PBEsol run on Zr at the Σ13 (431)[-111] symmetric tilt grain boundary in bcc Mo, one solute atom per 1.01 nm² (remark: only its sign in r2SCAN was checked against measurements) finished: Rice-Wang change in the work of separation per solute atom (negative if embrittling) (solute at its most stable site on either fracture surface) = -0.22 eV
PBEsol run on Pd at the Σ9 (111)/(-1-15)[1-10] asymmetric tilt grain boundary in fcc Cu, one solute atom per 1.00 nm² (remark: only its sign in r2SCAN was checked against measurements) finished: Rice-Wang change in the work of separation per solute atom (negative if embrittling) (solute left where the cleavage finds it) = 0.10 eV